Computed values

DFT (r2SCAN) gives CdYCaNaF8 (I-4m2) an energy separation ΔE to the next valence band of 0.03 eV.

DFT (r2SCAN) gives YRhH6 (R-3m) an energy separation ΔE to the next valence band of 0.00 eV.

DFT (r2SCAN) gives Ba5Ta2O9(O2) (C2/c) an energy separation ΔE to the next valence band of 0.00 eV.

r²SCAN+rVV10 gives PH5I2 (Cm) an energy separation ΔE to the next valence band of 0.23 eV.